Computed values

With PBEsol, we obtain for ilmenite ZnSnO₃ ((101̄0) in-plane biaxial strain of +1%, no out-of-plane cell relaxation) an average nearest-neighbor distance of 2.044 Å, a shortest bond length from O to its first coordination sphere of 2.038 Å and a longest O bond length in the first coordination shell of 2.322 Å.
Calculations on Ag2Cu3AuSn2 [Pm] (on the lattice of Ag2Cu3NiSn2) with LDA yield an average nearest-neighbor distance of 2.658 Å and an avg. NN distance at the Au site (12 neighbors) of 2.745 Å.
With r2SCAN, we obtain for Ge₂BiSbTe₅ [Cm, no. 8] ((001) in-plane biaxial strain of -2.25%, no out-of-plane cell relaxation) an average nearest-neighbor distance of 2.807 Å, a shortest bond length from Ge to its first coordination sphere of 2.726 Å and a longest Ge bond length in the first coordination shell of 3.322 Å.
Calculations on cubic BaTiO₃ (uniaxially strained by +2% along [001], zero transverse strain) with LDA yield an average nearest-neighbor distance of 2.148 Å, a shortest bond length from Ba to its first coordination sphere of 2.794 Å and a longest Ba bond length in the first coordination shell of 2.823 Å.
Calculations on Mn₂AuZn [P4/mmm, no. 123] (uniaxially strained by -2.25% along [001], zero transverse strain) with PBE yield an average nearest-neighbor distance of 2.672 Å, a shortest bond length from Mn to its first coordination sphere of 2.654 Å and a longest Mn bond length in the first coordination shell of 3.230 Å.
Calculations on Ca₂ZrTiO₆ [P4/mmm, no. 123] (at the lattice parameters of Sr₂ZrTiO₆) with PBEsol yield an average nearest-neighbor distance of 2.121 Å and an avg. NN distance at the Ca site (12 neighbors) of 2.844 Å.
With PBEsol, we obtain for Pt₉Al₂Ge [P3̄m1, no. 164] (at the lattice parameters of Ni₉Al₂Ge) an average nearest-neighbor distance of 2.482 Å and an avg. NN distance at the Pt site (12 neighbors) of 2.490 Å.
Calculations on Au4N3Br2Cl [C2] (+3% uniaxial strain along [100]) with r2SCAN (remark: doubtful) yield an average nearest-neighbor distance of 2.160 Å and a shortest bond length from N to its first coordination sphere of 2.005 Å.
With PBEsol, we obtain for Hg3Sb [Pmm2] (on the lattice of Ag3Sb) an average nearest-neighbor distance of 2.916 Å and an avg. NN distance at the Hg site (12 neighbors) of 2.993 Å.
With PBEsol, we obtain for Pb2ZrTiO6 [Pmm2] (+1.6% biaxial strain in the (001) plane, other dimensions held) an average nearest-neighbor distance of 2.044 Å, a shortest bond length from Pb to its first coordination sphere of 2.469 Å and a longest Pb bond length in the first coordination shell of 2.963 Å.
With PBEsol, we obtain for WRuO₄ [Cmmm, no. 65] ((100) in-plane biaxial strain of -2.25%, no out-of-plane cell relaxation) an average nearest-neighbor distance of 1.919 Å, a shortest bond length from O to its first coordination sphere of 1.916 Å and a longest O bond length in the first coordination shell of 1.996 Å.
With r2SCAN, we obtain for Ta₂MoCN₂ [Amm2, no. 38] (strained +1.2% in shear between [001] and [100]) an average nearest-neighbor distance of 2.060 Å, a shortest bond length from Ta to its first coordination sphere of 2.158 Å and a longest Ta bond length in the first coordination shell of 2.184 Å.
With PBEsol, we obtain for a 2D slab of LaI₂ (in-plane εxx = εyy = +3.2%) an average nearest-neighbor distance of 3.372 Å, a distance between the outermost atomic planes of 3.667 Å, a shortest bond length from I to its first coordination sphere of 3.372 Å and a longest I bond length in the first coordination shell of 4.002 Å.
Calculations on cubic perovskite BaZrO₃ ((001) in-plane biaxial strain of +3%, no out-of-plane cell relaxation) with PBE yield an average nearest-neighbor distance of 2.328 Å, a shortest bond length from Ba to its first coordination sphere of 3.041 Å and a longest Ba bond length in the first coordination shell of 3.085 Å.
With PBEsol, we obtain for a 2D slab of W₃S₄Se₂ an average nearest-neighbor distance of 2.424 Å, a distance between the outermost atomic planes of 3.479 Å, an a-axis lattice constant of 3.188 Å, a unit cell dimension b of 16.53 Å and an avg. NN distance at the W site (6 neighbors) of 2.441 Å.
With r2SCAN, we obtain for Ti3PdSi4 [Pm] (+2% biaxial strain in the (001) plane, other dimensions held) an average nearest-neighbor distance of 2.509 Å, a shortest bond length from Pd to its first coordination sphere of 2.527 Å and a longest Pd bond length in the first coordination shell of 2.933 Å.
Calculations on GaZnInO4 [R3m] (on the lattice of GaCdInO4) with PBEsol yield an average nearest-neighbor distance of 2.050 Å and an avg. NN distance at the Zn site (4 neighbors) of 2.053 Å.
With PBE, we obtain for CuAu-ordered Ga₂PAs [P4̄m2, no. 115] ((001) in-plane biaxial strain of +1%, no out-of-plane cell relaxation) an average nearest-neighbor distance of 2.437 Å, a shortest bond length from P to its first coordination sphere of 2.422 Å and a longest P bond length in the first coordination shell of 2.422 Å.
With PBEsol, we obtain for LiSbS2 [R-3m] (+2% uniaxial strain along [11-20], other dimensions held) an average nearest-neighbor distance of 2.687 Å, a shortest bond length from Sb to its first coordination sphere of 2.739 Å and a longest Sb bond length in the first coordination shell of 2.751 Å.
With r²SCAN+D3(BJ), we obtain for TaTe₂ [Cmce, no. 64] (at the lattice parameters of ReTe₂) an average nearest-neighbor distance of 2.737 Å and an avg. NN distance at the Ta site (8 neighbors) of 2.968 Å.
With PBEsol, we obtain for spinel HgAl₂S₄ (at the lattice parameters of HgCr₂S₄) an average nearest-neighbor distance of 2.411 Å and an avg. NN distance at the Al site (6 neighbors) of 2.403 Å.
With PBEsol, we obtain for Sr₂AlBiO₆ [P4/mmm, no. 123] (at the lattice parameters of Sr₂AlTaO₆) an average nearest-neighbor distance of 2.057 Å and an avg. NN distance at the Bi site (6 neighbors) of 1.984 Å.
With PBE, we obtain for SnGeSb₄Te₈ [C2/m, no. 12] ((100) in-plane biaxial strain of -2.4%, no out-of-plane cell relaxation) an average nearest-neighbor distance of 2.962 Å, a shortest bond length from Te to its first coordination sphere of 2.934 Å and a longest Te bond length in the first coordination shell of 3.298 Å.
With PBEsol, we obtain for PbCd3S2Se2 [Cm] (+2% biaxial strain in the (100) plane, other dimensions held) an average nearest-neighbor distance of 2.640 Å, a shortest bond length from Se to its first coordination sphere of 2.653 Å and a longest Se bond length in the first coordination shell of 2.930 Å.
Calculations on MgZnO₂ [R3̄m, no. 166] (uniaxially strained by -2.25% along [0001], zero transverse strain) with PBEsol yield an average nearest-neighbor distance of 2.096 Å, a shortest bond length from O to its first coordination sphere of 2.086 Å and a longest O bond length in the first coordination shell of 2.125 Å.
With r2SCAN, we obtain for baddeleyite-type TiO₂ [P2₁/c, no. 14] (strained +4.5% in shear between [001] and [010]) an average nearest-neighbor distance of 1.910 Å, a shortest bond length from Ti to its first coordination sphere of 1.870 Å and a longest Ti bond length in the first coordination shell of 2.287 Å.
With PBE+D3(BJ), we obtain for ZrSSe [P3m1, no. 156] (at the lattice parameters of SnSSe) an average nearest-neighbor distance of 2.610 Å and an avg. NN distance at the Zr site (6 neighbors) of 2.634 Å.
Calculations on MgGeZn2O4 [Ima2] (on the lattice of MgCdZn2O4) with PBEsol yield an average nearest-neighbor distance of 1.984 Å and an avg. NN distance at the Ge site (4 neighbors) of 2.148 Å.
Calculations on WCo2 [P-3m1] (on the lattice of WMo2) with LDA yield an average nearest-neighbor distance of 2.643 Å and an avg. NN distance at the Co site (8 neighbors) of 2.736 Å.
Calculations on Ba₂CdB₆O₁₂ [R3̄, no. 148] (strained +1.5% in shear between [11̄00] and [0001]) with PBE yield an average nearest-neighbor distance of 1.544 Å, a shortest bond length from Ba to its first coordination sphere of 2.796 Å and a longest Ba bond length in the first coordination shell of 3.014 Å.
Calculations on SnSiO₄ [Cmmm, no. 65] ((010) in-plane biaxial strain of +1%, no out-of-plane cell relaxation) with PBEsol yield an average nearest-neighbor distance of 1.856 Å, a shortest bond length from O to its first coordination sphere of 1.780 Å and a longest O bond length in the first coordination shell of 2.275 Å.
Calculations on Co2HfSi2 [I4/mmm] (-4.5% biaxial strain in the (001) plane, other dimensions held) with PBE yield an average nearest-neighbor distance of 2.305 Å, a shortest bond length from Hf to its first coordination sphere of 2.768 Å and a longest Hf bond length in the first coordination shell of 2.998 Å.